ScK₃H₆ in C2/m, No. 12 by r²SCAN => ΔEf -0.37 eV/atom
AlCs₂H₄F in P4/mmm, No. 123 by r²SCAN => stiffness matrix element C33 67.48 GPa, stiffness matrix element C44 17.87 GPa, mixing energy relative to Cs₂AlF₅ and Cs₂AlH₅ in the P4/mmm structure 19.73 meV/atom, νH 0.231, longitudinal acoustic velocity (polycrystalline average) 3.561 km s⁻¹, transverse wave speed cT in a polycrystalline solid 2.107 km s⁻¹